Calculated properties

ScHf11N12S6 (space group P31m)
functional: DFT (r2SCAN)
net magnetization: 0.00 μB/atom

B2 TiRu, dilute Au dopant
functional: DFT (r2SCAN)
heat of solution of gold on the titanium sublattice: 0.89 eV
enthalpy of solution of Au substituting for Ti at the solubility limit: 0.89 eV
relaxation volume of Au on the Ti site: 2.8 Å³
Au–vacancy binding energy for Au on the Ti site: -0.31 eV

CsWS3 (space group Immm), (101) surface
functional: r2SCAN+rVV10
ionization potential: 5.02 eV

SnTe<sub>3</sub> (space group #129), (001) surface plane
functional: DFT (r2SCAN)
work function Φ: 5.13 eV

Ba<sub>2</sub>Cu<sub>2</sub>ThSe<sub>5</sub> (space group #12)
functional: DFT (r2SCAN)
bulk modulus B: 46 GPa

Mg5RhPd5Pb (space group I-4m2)
functional: DFT (r2SCAN)
net magnetization: 0.00 μB/atom

Ca<sub>3</sub>Mg<sub>2</sub>RuO<sub>3</sub> (space group #123)
functional: r2SCAN+rVV10, for its lowest face
γ<sub>s</sub>: 0.77 J/m^2
work function Φ: 2.27 eV

Hf (hafnium metal) (space group #229)
functional: DFT (r2SCAN)
net magnetization: 0.00 μB/atom

HfSe (space group #187), (11-20) surface plane
functional: DFT (r2SCAN)
γ<sub>surf</sub>: 1.61 J/m^2

Na<sub>2</sub>LuBiTe<sub>4</sub> (space group #166), (01-18) surface plane
functional: r2SCAN+rVV10
γ<sub>surf</sub>: 0.42 J/m^2

Cs<sub>2</sub>HfO<sub>3</sub> (space group #193)
functional: hybrid DFT (HSE06)
theoretical band-gap energy: 4.31 eV

Rb<sub>2</sub>Mg<sub>3</sub>Mo<sub>6</sub>O<sub>16</sub> (space group #164)
functional: DFT (r2SCAN)
shear modulus μ: 48 GPa
elastic modulus: 127 GPa